Task: estimate the r2SCAN+rVV10//rev-vdW-DF2 result for the reaction AlH3(N(CH3)3)* → AlH3* + N(CH3)3* on Al/Co-terminated CoAl(110) (remark: the same calculation in rev-vdW-DF2 missed its lab check; it probably has a faster way to split; the slab's lower magnetic state isn't used).
Answer: forward barrier E_a,fwd, referenced to the adsorbed reactant 0.88 eV and transition-state energy referenced to the vapour-phase reactant -3.04 eV

Q: What does harmonic transition-state theory on RPBE//rev-vdW-DF2 give for the reaction Co(tmeda)Cl* → CoCl* + tmeda* on Si-terminated CoSi2(111) (tmeda: tetramethylethylenediamine) (remark: only an estimate, as no saddle converged)?
A: The log₁₀ of the forward rate constant k_f (s⁻¹) at 200 °C is 11.6, the log₁₀ of the forward rate constant k_f (s⁻¹) at 300 °C is 11.8, the log₁₀ of the forward rate constant k_f (s⁻¹) at 400 °C is 12.0 and the lg(k_rev/s⁻¹) at 300 °C, site-normalised, unit coverages is 9.7.

Task: estimate the GGA-PBEsol result for Os_Mo at the 1/2⟨111⟩ edge dislocation in Mo (Im-3m) (slip vector 1/2⟨111⟩ on (110), line sense along ⟨112⟩, one defect per 7.7 Å of dislocation length) (remark: the same calculation in r2SCAN missed its lab check in other metals).
Answer: dislocation binding energy E_b (E_b > 0 means attraction) 0.74 eV

Q: What does r²SCAN give for the 11 O atoms (those within 4 Å of the defect) at an O vacancy (charge +2; the missing O was bonded to 1 In, 1 Ga and 1 Zn; nearest metals Ga at 2.1 Å, Zn at 2.1 Å, In at 2.3 Å, In at 3.7 Å and In at 3.8 Å) in amorphous In-Ga-Zn oxide (In:Ga:Zn = 2:1:1) (remark: not checked against measurements; a learned potential made the glass; without the cell's charged background, about 0.2 eV higher per unit of positive charge)?
A: The mean initial-state O 1s core-level shift (CLS) in binding energy vs. the same atoms without the defect is 0.47 eV.

Q: What does rev-vdW-DF2//r2SCAN+rVV10 give for bis(tert-butylimido)bis(dimethylamido)molybdenum adsorbed on a full inhibitor layer of acetylacetone (enol) (bound by Hacac + OH* → C5H7O2* + H2O; 3.6 per nm²) on a-Al2O3 slab with 7.2 surface OH per nm² (in-plane cell area 1.11 nm²) (remark: not checked against measurements; crowded by its periodic images; one patch of a glass that a learned potential made; the slab has a lower form)?
A: The molecular adsorption energy (negative if bound) is -0.76 eV.

Q: What does r2SCAN+rVV10 give for the reaction CH3* + H* → CH4(g) (recombinative desorption) at two neighbouring top atoms (N-CH3 and N-H) on (000-1) surface of GaN, hydrogen-terminated away from the reaction site (3/4 ML H, 1.05 nm² supercell) (remark: the saddle covers only part of the step)?
A: The zero-point energy correction to the activation energy is -0.31 eV.

Task: estimate the HSE06 on r2SCAN geometries result for an In atom (bonded to 5 O; 3.19 Å from the defect) at interstitial H (charge -1; as a hydroxyl; nearest metals Ga at 2.4 Å, Zn at 2.7 Å, Ga at 2.9 Å, In at 3.1 Å and In at 3.2 Å) in amorphous 1:3:2 indium-gallium-zinc oxide (remark: such values missed their lab check, which had only other elements; a learned potential made the glass; metals trap two of the electrons, and in HSE06 such forms are almost never as stable as charge +1; includes a lasting rearrangement of the glass).
Answer: ¹¹⁵In quadrupolar coupling constant C_Q -124 MHz

Q: What does r2SCAN+rVV10 with spin–orbit coupling give for substitutional Cl at the N site in a freestanding β-ZrNCl monolayer (remark: depends on the cell's size; a carrier spreads over the cell; the same atoms are lower as another defect; such values missed their lab check)?
A: The (0/+1) level relative to the valence band maximum is 1.75 eV, the (0/+1) level's depth below the conduction band minimum is 0.44 eV and the (+1/0) charge transition level relative to the vacuum level is -5.19 eV.

Task: estimate the r2SCAN with HSE06 band edges result for W in an interstitial position (W_i) in zinc-blende CdS (F-43m) (optimal growth conditions for doping, W at 0 eV on a chemical-potential scale where the pure element is 0) (remark: a lower state may be missing; an unsure finite-size correction; not checked against measurements).
Answer: formation energy at the VBM for charge state +5 0.67 eV, formation energy at the VBM for charge state +4 0.18 eV and formation energy at the VBM for charge state +3 1.14 eV

Q: What does ωB97M-V//r2SCAN+rVV10 with a CCSD(T) cluster correction give for the reaction GeH4(g) → GeH3* + H* (dissociative adsorption; GeH3 goes to the Ge atom and H to the Si atom) at the two atoms of one dimer (bare Si and bare Ge) on hydrogen-passivated (2×1) reconstruction of the silicon (001) surface, outside the reaction site (in-plane supercell area 2.36 nm²) (remark: not checked against measurements)?
A: The ΔE_ads before reaction (negative if bound) is -0.35 eV and the ΔE_rxn from the separated reactants to the product is -2.35 eV.

Q: What does harmonic transition-state theory on r2SCAN+rVV10//rev-vdW-DF2 give for loss of one F atom from adsorbed SiFI2 to the surface, forming SiI2* and F*, on Si-terminated NbSi2(10-12) (remark: the same calculation in rev-vdW-DF2 missed its lab check on barriers; the surface itself rearranges)?
A: The lg(k_rev/s⁻¹) at 300 °C, site-normalised, unit coverages is 5.7.

Task: estimate the r2SCAN on r2SCAN+rVV10 geometries result for reacted H2O2 (split into 2 × OH (on Si)) on clean Si(100)-p(2×2) with buckled dimers (surface coverage 0.85 nm⁻²) (remark: other products may be lower).
Answer: E_vac(with adsorbate) − E_vac(without adsorbate) -0.21 eV

Task: estimate the r2SCAN+rVV10 result for wurtzite GaN with Er on 50% of the cation sites (stress-free, one quasi-random Ga24Er24N48 cell, single domain) (remark: not checked against measurements).
Answer: elastic stiffness coefficient c11 (Voigt notation) 197 GPa, elastic stiffness coefficient c12 (Voigt notation) 125 GPa, elastic stiffness coefficient c13 (Voigt notation) 118 GPa, elastic stiffness coefficient c33 (Voigt notation) 168 GPa and elastic stiffness coefficient c44 (Voigt notation) 67 GPa

Task: estimate the r2SCAN-D4//ωB97X-D3(BJ) result for gaseous Co(allyl)(CO)2 (name: (allyl)dicarbonylcobalt) (remark: not checked against measurements; the double hybrid and the other functionals disagree).
Answer: IP_vert 7.27 eV, adiabatic ionization energy (AIE) 7.21 eV and electron affinity (adiabatic) 1.06 eV

Task: estimate the r2SCAN+rVV10 result for (La, Al) co-doped Ruddlesden-Popper Sr4Ti3O10 (1 La on Sr sites and 1 Al on Ti sites per 2 formula units) (lowest arrangement found, stress-free, space group C2, the ideal Ruddlesden-Popper cell's axes a ≤ b) (remark: not checked against measurements; the soft mode is very sensitive to the pseudopotentials; includes local shifts around the defects).
Answer: ionic polarization calculated from formal charges 0.8 μC/cm²

Task: estimate the ωB97M-V//ωB97X-D3(BJ) result for the gas-phase dissociation Cu(nacnac)(CO) → Cu(CO) + nacnac (nacnac: N,N'-dimethyl-2,4-pentanediiminato) (remark: not checked against measurements).
Answer: D_0 4.39 eV